DFT results

ZrCu<sub>2</sub>Ba<sub>2</sub>Se<sub>5</sub> (C2/m, #12), T = 300 K; r2SCAN+rVV10; median speed of heat-carrying phonons along the lowest-κ direction 1.4 km s⁻¹; median heat-carrier lifetime in the least thermally conductive direction 15 ps
In<sub>3</sub>AsS<sub>3</sub> (Cm, #8), T = 300 K; r2SCAN+rVV10; median speed of the phonons responsible for heat conduction along the easiest heat-flow direction 1.5 km s⁻¹; median heat-carrier lifetime in the most thermally conductive direction 13 ps
Ba2MgAsP (Cmc21), at 300 K; r2SCAN+rVV10; median speed of the phonons responsible for heat conduction along the easiest heat-flow direction 1.7 km s⁻¹; median heat-carrier lifetime in the most thermally conductive direction 15 ps
CuSbO3F (#2), at 600 K; r2SCAN; median speed of heat-carrying phonons along the lowest-κ direction 1.6 km s⁻¹; median heat-carrier lifetime in the least thermally conductive direction 4.8 ps
Mn<sub>3</sub>NiMgO<sub>8</sub> (R-3m, #166), T = 300 K; r2SCAN+U; median speed of heat-carrying phonons along the lowest-κ direction 2.7 km s⁻¹; median heat-carrier lifetime in the least thermally conductive direction 19 ps
Cu<sub>2</sub>SrO<sub>3</sub> (Cmmm, #65), T = 300 K; r2SCAN; median speed of the phonons responsible for heat conduction along the easiest heat-flow direction 2.9 km s⁻¹; median heat-carrier lifetime in the most thermally conductive direction 4.6 ps
ZrRbS<sub>2</sub>F (P2<sub>1</sub>/m, #11), T = 300 K; r2SCAN+rVV10; median speed of heat-carrying phonons along the lowest-κ direction 1.4 km s⁻¹; median heat-carrier lifetime in the least thermally conductive direction 6.5 ps
La2NHTe (I-4m2), at 300 K; r2SCAN; median speed of heat-carrying phonons along the lowest-κ direction 1.5 km s⁻¹; median heat-carrier lifetime in the least thermally conductive direction 16 ps
SiAsTe3 (R-3), at 300 K; r2SCAN+rVV10; median speed of heat-carrying phonons along the lowest-κ direction 1.1 km s⁻¹; median heat-carrier lifetime in the least thermally conductive direction 41 ps
SrBaNF (R3m, #160), T = 300 K; r2SCAN; median speed of the phonons responsible for heat conduction along the easiest heat-flow direction 1.8 km s⁻¹; median heat-carrier lifetime in the most thermally conductive direction 3.6 ps
YAu2(SO4)4 (C2/m), at 300 K; r2SCAN; median speed of heat-carrying phonons along the lowest-κ direction 1.5 km s⁻¹; median heat-carrier lifetime in the least thermally conductive direction 7.0 ps
AuAgK<sub>2</sub>Te<sub>2</sub> (P-6m2, #187), T = 300 K; r2SCAN+rVV10; median speed of the phonons responsible for heat conduction along the easiest heat-flow direction 1.5 km s⁻¹; median heat-carrier lifetime in the most thermally conductive direction 11 ps
In<sub>5</sub>As<sub>3</sub>S<sub>3</sub> (Pmm2, #25), T = 300 K; r2SCAN+rVV10; median speed of the phonons responsible for heat conduction along the easiest heat-flow direction 1.6 km s⁻¹; median heat-carrier lifetime in the most thermally conductive direction 32 ps
PdSiSe<sub>3</sub> (C2/m, #12), T = 600 K; r2SCAN+rVV10; median speed of the phonons responsible for heat conduction along the easiest heat-flow direction 2.2 km s⁻¹; median heat-carrier lifetime in the most thermally conductive direction 7.1 ps
SrCoOSe (P63mc), at 600 K; r2SCAN; median speed of the phonons responsible for heat conduction along the easiest heat-flow direction 1.6 km s⁻¹; median heat-carrier lifetime in the most thermally conductive direction 5.1 ps
Ga<sub>4</sub>HgAs<sub>4</sub>Se (R3m, #160), T = 600 K; r2SCAN+rVV10; median speed of the phonons responsible for heat conduction along the easiest heat-flow direction 1.6 km s⁻¹; median heat-carrier lifetime in the most thermally conductive direction 4.2 ps